Simulation summary

[r2SCAN+rVV10] polar orthorhombic (Pca21) Hf0.75Zr0.25O2 with Ca on 3.12% of the cation sites and compensating vacancies on 1.56% of the O sites, stress-free, one quasi-random Hf23Zr8CaO63 cell, lowest unconstrained path found for polarization reversal in 32 formula units (remark: not checked against measurements): polarization reversal barrier = 52.2 meV per formula unit
[DD-r2SCAN] monoclinic zirconium dioxide, C-for-O substitution (C_O), O site with 4 Zr ligands, mean bond length 2.21 Å, net spin moment 0 μB when the charge is 0 and 1 μB when it is -1, metastable geometry at charge 0 (remark: one charge is never the lowest (negative U); a lower electronic state was found; one vibration describes it poorly; from an extrapolated curve; such values missed their lab check): Huang-Rhys parameter for charge state -1, from the relaxed geometry of charge state 0 = 100
[CCSD(T)//ωB97X-D3(BJ)] gas-phase dissociative electron attachment e⁻ + Sc(NMe2)2(OH) → Sc(NMe2)2⁻ + OH (remark: not checked against measurements): 0 K thermochemical threshold energy = 4.85 eV
[LAK on r2SCAN geometries] amorphous 2:3:1 indium-gallium-zinc oxide, O atom (bonded to 4 In at 2.07 to 2.30 Å), defect-free, melt-quenched sample 4 (remark: such values missed their lab check; a learned potential made the glass): ¹⁷O quadrupolar coupling constant C_Q = -3.20 MHz